Cr2MnAs3 (space group P-3m1) by PBEsol → volume 15.2 Å3/atom